Crystal	Symmetry	Method	Remark	Energy relative to the composition-weighted average of CaF2 and CaH2 in their Fm-3m forms [meV atom⁻¹]
Ca4H3F5	P-43m	DFT-LDA	doubtful: it includes the strain energy of another functional's geometry	5.038